First-principles data

At the RPBE ΔSCF on r2SCAN+rVV10 geometries level, an O atom (in C6H15O3Si; bonded to C and Si; one of 2 alike) of reacted Si(OEt)4 (split into C6H15O3Si (on Mo and O) and C2H5O (on Mo)) on Mo(110) with half a monolayer of O adsorbed at three-fold hollows in a (2×1) pattern (adsorbed at a surface density of 0.89 × 10¹⁴ per cm²) (remark: its lab check passed, but had no case like this; other products may be lower; the hole is probably overscreened in this small cell) shows a core-level O 1s binding energy (from the Fermi level, calibrated to one measured line) of 532.56 eV. At the PBEsol ΔSCF on r2SCAN+rVV10 geometries level, a surface O atom (bonded to H and 2 Al, and to B of the adsorbate; donating 2 H bonds to O; 0.2 Å above the adsorbate-free surface's top heavy atom) beside intact adsorbed BF3 on hydroxylated α-Al2O3 (0001) facet with bridge-bonded OH at a surface concentration of 15.3/nm² (adsorbed at a surface density of 0.73 × 10¹⁴ per cm²) (remark: its lab check passed, but had no case like this) shows a core-level O 1s binding energy (from the vacuum level of the adsorbate-free surface, calibrated to one measured line) of 537.17 eV and a core-level O 1s binding-energy shift (relative to the substrate's own line) of 2.83 eV. At the PBEsol ΔSCF on r2SCAN+rVV10 geometries level, an O atom (in CO2; bonded to C, and to Si of the surface; accepting an H bond from O) of reacted CO2 (inserted into a surface Si-O bond) on amorphous SiO2 with 4.1 OH per nm² (coverage 0.69 per nm²) (remark: its lab check passed, but had no case like this; one small patch, and a learned potential made the glass; the surface is metastable, as it has a lower form; other products may be lower) shows a core-level O 1s binding energy (from the vacuum level of the adsorbate-free surface, calibrated to one measured line) of 539.47 eV and a core-level O 1s binding-energy shift (relative to the substrate's own line) of 1.31 eV. At the r2SCAN ΔSCF on r2SCAN+rVV10 geometries level, a surface O atom (bonded to 3 Hf, and to Si of the adsorbate; 0.9 Å below the adsorbate-free surface's top heavy atom) beside intact adsorbed SiPh(OMe)3 on hydroxylated monoclinic HfO2(-111), with 2.3 terminal OH and 2.3 bridging OH per nm² (coverage 0.76 per nm²) (remark: its lab check passed, but had no case like this) shows a core-level O 1s binding energy (from the vacuum level of the adsorbate-free surface, calibrated to one measured line) of 535.65 eV, a core-level O 1s binding-energy shift (relative to the substrate's own line) of 0.44 eV, an initial-state part of the O 1s shift (relative to the substrate's own line) of 0.31 eV and a final-state (screening) part of the O 1s shift (relative to the substrate's own line) of 0.13 eV. According to PBEsol ΔSCF on r2SCAN+rVV10 geometries, an O atom (in MoO2; bonded to Mo) of the adsorbed product of the step MoO2Cl* → MoO2* + Cl* (earlier: MoO2Cl2 dissociates at its bond to Cl) on pristine Co(0001) (adsorbed at a surface density of 1.19 × 10¹⁴ per cm²) (remark: its lab check passed, but had no case like this; the product may have lower forms) has a core-level O 1s binding energy (from the Fermi level, calibrated to one measured line) of 529.57 eV. According to RPBE ΔSCF on r2SCAN+rVV10 geometries, an O atom (in C4H9O; bonded to C, and to 3 Ru of the surface) of reacted butanal (turned into C4H9O (with H from the slab, on Ru)) on H/Ru(0001) (1 ML, fcc hollow) (adsorbed at a surface density of 0.99 × 10¹⁴ per cm²) (remark: its lab check passed, but had no case like this; other products may be lower) has a core-level O 1s binding energy (from the Fermi level, calibrated to one measured line) of 531.27 eV. At the RPBE ΔSCF on r2SCAN+rVV10 geometries level, an O atom (bonded to S, and to Rh of the surface) of intact adsorbed SOCl2 on bare Rh(111) (coverage 1.01 per nm²) (remark: at best metastable, as a reacted form is lower) shows a core-level O 1s binding energy (from the Fermi level, calibrated to one measured line) of 530.92 eV. At the PBEsol ΔSCF on r2SCAN+rVV10 geometries level, a surface O atom (bonded to H and 3 Zr; 1.0 Å below the adsorbate-free surface's top heavy atom) beside reacted NF3 (split into NO (with O from the slab, with no bond to the surface) and 3 × F (on Zr)) on hydroxylated m-ZrO2(-111) slab with 4.5 bridge-bonded OH per nm² of surface (adsorbed at a surface density of 0.75 × 10¹⁴ per cm²) (remark: its lab check passed, but had no case like this; other products may be lower) shows a core-level O 1s binding energy (from the vacuum level of the adsorbate-free surface, calibrated to one measured line) of 536.38 eV and a core-level O 1s binding-energy shift (relative to the substrate's own line) of 1.55 eV. According to HSE06 ΔSCF on r2SCAN+rVV10 geometries, a surface O atom (bonded to H and Ga, and to Ga of the adsorbate; donating an H bond to O; level with the adsorbate-free surface's top heavy atom) beside intact adsorbed GaMe3 on amorphous InGaZnO4 with 6.9 OH per nm² (coverage 0.86 per nm²) (remark: its lab check passed, but had no case like this; one small patch, and a learned potential made the glass; the surface is metastable, as it has a lower form; at best metastable, as a reacted form is lower) has a core-level O 1s binding energy (from the vacuum level of the adsorbate-free surface, calibrated to one measured line) of 536.82 eV and a core-level O 1s binding-energy shift (relative to the substrate's own line) of 2.29 eV.